Computed values

## the reaction Ru(C2H5)Cp(CO)2* → RuCp(CO)2* + C2H5* on Ru(10-11)
RPBE//rev-vdW-DF2 results
remark: further bonds break past the saddle
forward barrier Ea,fwd, referenced to the adsorbed reactant: 0.70 eV
transition-state energy relative to the gas-phase reactant: 0.01 eV

## the reaction SiH2I* → SiH2* + I* on Mo(110)
RPBE//rev-vdW-DF2 results
remark: the saddle is mainly another motion than the bond's breaking
forward barrier Ea,fwd, referenced to the adsorbed reactant: 0.50 eV

## reaction Al(Me-amd)(CH3)* → Al(CH3)* + Me-amd* on Rh(111), Me-amd: N,N'-dimethylacetamidinate
optB88-vdW//rev-vdW-DF2 results
remark: the same calculation in rev-vdW-DF2 missed its lab check
forward barrier Ea,fwd, referenced to the adsorbed reactant: 0.41 eV